formula  symmetry  theory  result
Y3Co6Ge5  Pmmn  r2SCAN  theoretical band gap 0.00 eV
Ag2Te  Pmmn  r2SCAN  nearest neighbours (Ag–Te) 2.87 Å
MgRh3B  Pm-3m  r2SCAN  mean Bader basin volume (Mg) 5.6 Å³; mean Bader basin volume (Rh) 18.6 Å³; mean Bader basin volume (B) 6.0 Å³
ZrTi2Ni6  P-1  r2SCAN  mean interband ε2 from 800 to 2500 nm 25
Y8SnGe5  I-4  r2SCAN  nearest neighbours (Y–Ge) 2.89 Å; nearest neighbours (Y–Sn) 3.01 Å
Cs2Co3ScF12  P-1  r2SCAN+U  electrons per atom (filled shells, Cs 5p) 6.0; band centre from the valence band top (filled shells, Cs 5p) -7.11 eV; electrons per atom (filled shells, Co 3d) 7.0; band centre from the valence band top (filled shells, Co 3d) -3.39 eV; electrons per atom (filled shells, Sc 3d) 1.0; band centre from the valence band top (filled shells, Sc 3d) -4.92 eV
BaRhBi  C2/m  r2SCAN+rVV10  volume 29.5 Å³/atom
TiRh3  P63/mmc  r2SCAN  colour CIELAB (L*) 85; colour CIELAB (a*) -2; colour CIELAB (b*) -4; colour CIELAB (C*) 4
YCu2Zn4  I4/mmm  r2SCAN  interband ε2 (0.5 eV) 36; interband ε2 (0.75 eV) 32; interband ε2 (1 eV) 24; interband ε2 (1.25 eV) 32; interband ε2 (1.5 eV) 24; interband ε2 (2 eV) 18
KCd4AsP2  R-3m  HSE06  theoretical least direct gap 0.56 eV; theoretical band gap with spin-orbit coupling 0.49 eV; theoretical least direct gap with spin-orbit coupling 0.49 eV
CsKEu2Sb2  P4mm  r2SCAN+rVV10  electrons per atom (filled shells, Cs 5p) 5.9; band centre from the valence band top (filled shells, Cs 5p) -10.15 eV; electrons per atom (filled shells, K 3p) 6.0; band centre from the valence band top (filled shells, K 3p) -15.85 eV; electrons per atom (filled shells, Eu 5d) 1.4; electrons per atom (filled shells, Eu 4f) 6.9
V2CoPt8  C2/m  r2SCAN  energy of formation -0.37 eV/atom
CsNdZnTe3  Cmcm  r2SCAN+rVV10  bulk modulus 21 GPa
Zr4NbNi5Sn5  R3m  r2SCAN  mean Bader basin volume (Zr) 15.0 Å³; mean Bader basin volume (Nb) 16.4 Å³; mean Bader basin volume (Ni) 16.9 Å³; mean Bader basin volume (Sn) 24.1 Å³
Y4Ni2Ga5  P2/m  r2SCAN  electrons per atom (filled shells, Y 4d) 2.1; band centre from the Fermi level (filled shells, Y 4d) -2.25 eV; electrons per atom (filled shells, Ni 3d) 8.9; band centre from the Fermi level (filled shells, Ni 3d) -1.93 eV; electrons per atom (filled shells, Ga 4s) 1.1; band centre from the Fermi level (filled shells, Ga 4s) -6.30 eV
C18H9BF10N2  P-1  r2SCAN+rVV10  theoretical band gap 3.12 eV